Computed values

formula & system & method & remark & result \\
\hline
amorphous In-Ga-Zn oxide (In:Ga:Zn = 2:1:3) & O atom (neighbours Ga at 1.91 Å (which has 4 O), In at 2.16 Å (6 O), In at 2.19 Å (6 O), In at 2.30 Å (6 O)), defect-free, quenched sample 6, 1 eV broadening, energy scale calibrated to ZnO's measured peak & LAK with a full core hole on r2SCAN geometries & not checked against measurements; a learned potential made the glass & O K-edge XANES peak height (absolute cross section, peak 1 of 2) 0.82 Mb; O K-edge absorption cross section at the 2nd of 2 peaks 0.96 Mb \\
α-cristobalite SiO2(101) surface with 4.9 single silanol groups per nm² & band of the O-H stretch of weakly hydrogen-bonded OH bonded to Si (the higher in wavenumber of 2 such; 2 modes per cell) at the reacting site after the step O-SiMe3* + AlCl3 → O-AlCl2* + SiMe3Cl (earlier: SiMe3(NMe2) binds at O-H and loses NMe2 as HNMe2), in-plane cell area of 1.6 nm² & r2SCAN+rVV10 & such values missed their lab check in r2SCAN+rVV10; the product may have lower forms & ω_harm (intensity-weighted mean) 3749 1/cm; harmonic wavenumber with deuterium substituted for hydrogen 2731 1/cm \\
atomic I adsorbed on Si-terminated Mo3Si(110) precovered with 17.0 O per nm² & 1.35 nm² cell & rev-vdW-DF2 & the surface itself rearranges; the layer rearranges into a lower form than its reference; an adsorbed state may be short-lived; the layer has a lower arrangement that the search missed; the search may have missed a lower arrangement of the layer; may include a further rebuilding of the surface & net adsorbate charge (Bader partitioning of the electron density) -0.47 e; adsorption-induced work function change -0.38 eV; highest adsorbate normal-mode frequency (harmonic approximation) 168 1/cm \\
bare Cu2O(111) & C atom (in C11H19O2; bonded to 4 C; one of 2 alike) of reacted 2,2,6,6-tetramethyl-3,5-heptanedione (enol) (split into C11H19O2 (on Cu) and H (on O)), coverage 0.81 per nm² & HSE06 ΔSCF on r2SCAN+rVV10 geometries & its lab check passed, but had no case like this; another termination may be more stable; the surface is metastable, as it has a lower form; includes a rearrangement of the slab; other products may be lower & C 1s core ionization energy (relative to the vacuum level of the surface with no adsorbate, calibrated using one experimental peak) 290.74 eV \\
4H-CSi & Ti_{Si}–F_{i}, minimum-energy configuration at every charge state & DFT (r2SCAN) & not checked against measurements & defect relaxation volume in charge state +1 at EF = E_VBM 15.4 Å3; charge-state +1 relaxation volume, Fermi level pinned to the conduction band edge 15.7 Å3; slope of defect formation energy vs. (001) biaxial tensile strain, charge state +1, Fermi level at VBM -332 meV/%; strain derivative of the defect formation energy under uniaxial tension along [100], charge state +1, Fermi level at the VBM -133 meV/% \\
a (111) superlattice of rock-salt MgO and CaO & 2 and 2 cation planes in turn, stress-free & HSE06 on r2SCAN+rVV10 geometries & not checked against measurements & mixing energy relative to 0.5 rock-salt MgO + 0.5 rock-salt CaO 194.9 meV per formula unit \\
2H-AlN & Si_{Al}–Ti_{Al}, charge 0, spin 1, about C1 symmetry, nucleus: Si with 4 N at 1.72 to 1.79 Å, part of the defect, 3.17 Å from the atom with the most spin & hybrid DFT (HSE06) & - & atomic spin population (Voronoi partitioning) 0.013 electrons; Ns↑ − Ns↓ in the atom's PAW sphere 0.004 electrons; p-orbital spin population in the atom's PAW sphere 0.005 electrons; d contribution to the site's PAW-sphere spin magnetisation 0.001 electrons \\
aqueous reaction between the HF2⁻ anion and Si(SiH3)3-H (a cluster analogue of silicon) that breaks the Si–H bond & microsolvated with 1 extra H2O, 1 mol·L⁻¹ etchant, associative (via adduct) & ωB97M-V/SMD//B3LYP-D4 & this method missed its lab check; rough, as its top isn't a saddle; with so few waters the barrier may be far off & activation free energy at 25 °C (largest rise from the reactants or any earlier minimum) 89.4 kJ mol⁻¹; log₁₀(k_TST/s⁻¹) per bond (25 °C, [etchant] = 1 M) -2.9; log10 of the bimolecular Eyring rate constant per bond (L mol⁻¹ s⁻¹, 25 °C, dilute limit) -2.9 \\
the reaction Al(N(CH3)2)3* → Al(N(CH3)2)2* + N(CH3)2* on Al-terminated D023-ZrAl3(110) & - & harmonic transition-state theory on r2SCAN+rVV10//rev-vdW-DF2 & the same calculation in rev-vdW-DF2 missed its lab check on barriers & log10 k_fwd (s⁻¹) at 200 °C 5.8; log10 k_fwd (s⁻¹) at 300 °C 6.9; log10 k_fwd (s⁻¹) at 400 °C 7.7; base-10 logarithm of the per-site reverse rate constant in s⁻¹ at 300 °C and unit coverages 0.2; log₁₀ of the surface reaction probability per collision from the gas phase at 300 °C 0.0 \\
Si2N2O (amorphous, surface groups per nm²: 1.7 NH2, 3.4 OH, 3.4 NH) & etch step (*O)SiF3 + HF(g) → *OH + SiF4(g) (HF breaking the last Si-O back bond, with a neighbouring group of the surface as the proton's relay; once the site has reacted with 2 HF; the site also has a dative bond to *NH2), Si site (starting bonds F 1.64, F 1.64, F 1.67, N 1.74, O 1.77 Å) whose 1.77 Å bond is broken, cell area 1.18 nm² & rev-vdW-DF2//r2SCAN+rVV10 & r2SCAN+rVV10 missed its lab check on barriers; a higher saddle may lie on the way; its edge-sharing tetrahedra may be unusually reactive; one patch of a glass that a learned potential made; one site of one small amorphous model; other bonds change too; the reference surface relaxed to a lower form; the surface is metastable, as it has a lower form & activation energy Ea with respect to the adsorbed reactant state 1.41 eV; TS energy relative to isolated reactants 0.62 eV; reverse barrier height measured from the adsorbed product state 1.09 eV \\
zincite (OZn) & Pt_{Zn}, net spin moment: 1 μB for charge +1, 0 μB for charge 0 & HISS & the spin is unsure; this method missed its lab check & ε(+/0) − Ev 2.31 eV; donor ionization energy (+/0) 1.15 eV \\
rearranged form of amorphous Al2O3 with OH & recoil ejection of H2O from the surface, kick along the outward normal to the group H2O as a whole, which has 1 O-Al bond to the surface and whose O lies 1.98 Å below the highest atom, 1.11 nm² cell at 0 K, one trajectory after a recoil of 1.923 eV & r2SCAN molecular dynamics & may be off, as the trajectory didn't conserve energy well; a learned potential made the glass & attractive force drawing H2O back to the surface after 206.8 fs 0.01 eV/Å \\